At the DD-RSH-CAM level, a H interstitial (Hᵢ) in HfZrO₄ (HZO) in P1̄ (chemically ordered alloy) shows a dNN(H–O) at q = +1 of 0.96 Å and a dNN(H–Hf) at q = -1 of 2.03 Å. At the DFT-r2SCAN level, a H interstitial (Hᵢ) in Aurivillius-phase strontium bismuth tantalate in Cmc2₁ shows a dNN(H–O) at q = +1 of 0.97 Å and a dNN(H–Ta) at q = -1 of 1.86 Å.